Calculated properties

With MS2, we obtain for hcp lithium (P6_3/mmc) an electronic DOS in a window of about ±0.2 eV centered on the Fermi energy of 0.470 states/eV per atom and a mean magnitude of the group velocity on the Fermi surface of 7.840 10⁵ m/s.
With rSCAN, we obtain for L12 YIn3 an electronic DOS in a window of about ±0.2 eV centered on the Fermi energy of 0.450 states/eV per atom.
With LDA, we obtain for orthorhombic NiZnN2Cl2 (Amm2) an electronic DOS in a window of about ±0.2 eV centered on the Fermi energy of 0.420 states/eV per atom.
With PBEsol, we obtain for A-site-ordered BaLaMn2O6 (spins ferromagnetic) an electronic DOS in a window of about ±0.2 eV centered on the Fermi energy of 0.115 states/eV per atom, a spin polarization near EF of 99.79 % and a largest single-site spin moment (m_max) of 3.012 μB.